Simulation summary

cubic CrPt6Cu in Fm-3m, No. 225 (external pressure of 4 GPa) was studied in r²SCAN, where its DOS within ~0.2 eV of E_F equals 1.125 states/eV per atom, its spin polarisation of the electronic states near the Fermi level equals 10.77 % and its maximum site-projected spin moment equals 2.881 μB.
trigonal Nb3TiC2N2 in P3m1, No. 156 was studied in r²SCAN, where its DOS within ~0.2 eV of E_F equals 0.372 states/eV per atom.
orthorhombic TiIr2B4 in Immm, No. 71 was studied in SCAN+rVV10, where its DOS within ~0.2 eV of E_F equals 0.278 states/eV per atom.
PtPdGeSi in Pm was studied in r²SCAN, where its DOS within ~0.2 eV of E_F equals 0.246 states/eV per atom.
hexagonal Nb4Au3 in P6/mmm, No. 191 was studied in r²SCAN, where its DOS within ~0.2 eV of E_F equals 0.904 states/eV per atom, its shear modulus (VRH average) equals 69.46 GPa, its E_VRH equals 185.9 GPa, its elastic constant C11 equals 279.0 GPa, its elastic constant C12 equals 181.0 GPa and its elastic constant C13 equals 117.5 GPa.
Co2NiAl in Fm-3m (+1.6% uniaxial strain along [111]) was studied in WC, where its DOS within ~0.2 eV of E_F equals 0.964 states/eV per atom, its mean magnitude of the group velocity on the Fermi surface equals 2.180 10⁵ m/s, its spin polarisation of the electronic states near the Fermi level equals -49.55 % and its maximum site-projected spin moment equals 0.986 μB.
Within LDA, NaCl-type indium antimonide (external pressure of 1 GPa) is found to have a DOS within ~0.2 eV of E_F of 0.580 states/eV per atom and a mean magnitude of the group velocity on the Fermi surface of 10.56 10⁵ m/s.
Y3Ge7 in Cmmm (+3.6% biaxial strain in the (001) plane, other dimensions held) was studied in GGA-PBEsol, where its DOS within ~0.2 eV of E_F equals 0.412 states/eV per atom, its elastic strain energy equals 27.17 meV per atom and its average in-plane stress (tensile positive) equals 5.688 GPa.
Within r²SCAN+SOC, rhombohedral SrVSb2 in R-3m, No. 166 is found to have a DOS within ~0.2 eV of E_F of 0.676 states/eV per atom, a maximum site-projected spin moment of 1.849 μB and a largest magnitude of the atomic orbital moment μ_L of 0.047 μB.
Within HSE06, Pt7Ni in Fm-3m (remark: doubtful: the run may have ended in a false, metastable or unconverged electronic or spin state) is found to have a DOS within ~0.2 eV of E_F of 0.736 states/eV per atom, a spin polarisation of the electronic states near the Fermi level of -50.66 % and a maximum site-projected spin moment of 1.294 μB.
hexagonal Nb3Ni2 in P6_3/mmc, No. 194 was studied in LDA, where its DOS within ~0.2 eV of E_F equals 1.242 states/eV per atom.
tetragonal La2PdZnAs2O2 in P-4m2, No. 115 was studied in LAK, where its DOS within ~0.2 eV of E_F equals 0.438 states/eV per atom.
tetragonal Y2CoPdC in P4/mmm, No. 123 (-1% biaxial strain parallel to (001)) was studied in r²SCAN, where its DOS within ~0.2 eV of E_F equals 0.452 states/eV per atom, its elastic strain energy equals 3.199 meV per atom and its average in-plane stress (tensile positive) equals -2.790 GPa.
ScPt5Sn2 in I4/mmm was studied in GGA-PBEsol, where its DOS within ~0.2 eV of E_F equals 0.461 states/eV per atom.
Within HSE12+SOC, trigonal RuNb3C2N2 in P3m1, No. 156 is found to have a DOS within ~0.2 eV of E_F of 0.287 states/eV per atom.
Within mBEEF, trigonal MgHf2Ni4Al in P-3m1, No. 164 (-0.5% biaxial strain parallel to (10-10)) is found to have a DOS within ~0.2 eV of E_F of 0.604 states/eV per atom.